## B1 Ti1 [Cmcm]
LDA results
density of states within about 0.4 eV of the Fermi level: 0.581 states/eV per atom

## FePdNi2B2 [Fmm2]
optB88-vdW results
remark: not the ground state
density of states within about 0.4 eV of the Fermi level: 0.775 states/eV per atom
spin polarisation near the Fermi level: -29.36 %
largest spin moment on one atom: 1.996 μB